DFT results

Formula	Space group	System	Theory	Remark	Result
GeBiTe3	P2_1/m	sheet, layer count 1	r2SCAN	doubtful: it includes the strain energy of another functional's geometry	E_f -0.07 eV atom⁻¹
Mo3TiSe6Te2	Imm2	P_Se center (next to 3 Mo), 1 out of 12	r2SCAN+D3(BJ)	-	lattice parameter along the a axis 3.405 angstrom; length of lattice vector b 26.22 angstrom; unit cell dimension c 5.914 angstrom; average bond length at the dopant site (3 nearest neighbors) 2.361 angstrom; volume change per atom -0.137 %
Al5Ni2CoRu2	P4mm	-	r2SCAN	-	mean density of states in a window of roughly ±0.2 eV centred on EF 0.359 states/eV per atom
AlZnBaSi2	I-4m2	-	PBEsol	-	mean density of states in a window of roughly ±0.4 eV centred on EF 0.377 states/eV per atom